Simulation summary

crystal  space group  method  density of states within about 0.2 eV of the Fermi energy [states/eV per atom]
TaBiPb2O6  P4/mmm  r²SCAN+rVV10  0.170